A pair made of substitutional Be on the Al site and substitutional Be on the Al site in AlN (aluminum nitride) (charge -1, spin 1/2, about Cs symmetry, nucleus: N with 1 Be at 1.73 Å and 3 Al at 1.88 to 1.90 Å, 3.29 Å from the atom with the most spin, mean of 2 alike) was studied in hybrid DFT (HSE06), where its ¹⁴N principal hyperfine coupling constant (smallest in magnitude) equals 1.00 MHz, its principal component of A(¹⁴N) with the second-largest magnitude equals 1.02 MHz, its largest-magnitude principal value of the ¹⁴N hyperfine tensor equals 4.30 MHz and its core-polarization contribution to the ¹⁴N isotropic hyperfine coupling constant equals -0.96 MHz.